First-principles data

* As2OSe2 [C2/m]: SevenNet-0+D3(BJ) (machine-learned potential) volume 21 Å^3/atom
* Ba2SrPd4Bi3 [C222], Pb substituting for Bi (5-fold site), 1 in 9: rev-vdW-DF2 (remark: doubtful: it includes the strain energy of another functional's geometry) ΔE_sub 0.4 eV
* Al3InMg2O8 [C2/m], neutral magnesium vacancy, 28-atom cell, from the pure elements: PBEsol E_form 8.4 eV
* FeCo4Ni3 [Pm]: r2SCAN magnetic moment 1.5 μB/atom